Calculated properties

At the r2SCAN on HSE06 geometries level, Sb(Zr) in monoclinic ZrO₂ (P2₁/c, no. 14) (charge 0, spin 1/2, about C1 symmetry, nucleus: Zr with 7 O at 2.05 to 2.28 Å, 3.89 Å from the atom with the most spin) (remark: this charge is never the stable one; the isotropic part is numerically unsure by about 3 MHz; the isotropic part lacks core polarization; in a test radical the isotropic part was over 25% off the all-electron value) shows a ⁹¹Zr Fermi contact term A_iso of -4.83 MHz.